First-principles data

(101) surface of α-cristobalite SiO2 with a single-silanol density of 4.9 nm⁻², B atom (bonded to 3 F, and to O of the surface) of intact adsorbed BF3, coverage = 0.61/nm2 | HSE06 ΔSCF on r2SCAN+rVV10 geometries (remark: its lab check passed, but had no case like this) | B 1s XPS binding energy referred to the vacuum level of the surface before adsorption and calibrated to a single measured peak: 200.63 eV
clean Ir(111), B atom (in BCl2; bonded to 2 Cl, and to Ir of the surface) of reacted BCl3 (split into BCl2 (on Ir) and Cl (on Ir)), coverage = 0.98/nm2 | RPBE ΔSCF on r2SCAN+rVV10 geometries (remark: its lab check passed, but had no case like this; other products may be lower) | EB(B 1s) (EF = 0, calibrated to one experimental line): 190.73 eV